Hf3TiNb2N6 in C2/m, (100) surface, 20.0 Å film / DFT-PBE / work function φ: 2.6 eV
TiTaAl4 in Amm2, (0 1 0) facet, slab thickness = 7.9 Å / DFT-PBE / work function φ: 4.3 eV
NbCo2Al in P4/mmm, (110) surface, 4.0 Å film / DFT-PBE / work function φ: 4.2 eV
fcc Cu, (0 0 1) facet, slab thickness = 8.9 Å / BLYP / work function φ: 4.2 eV [lab value: work function = 4.59 eV (fcc, single crystal, (001) face)]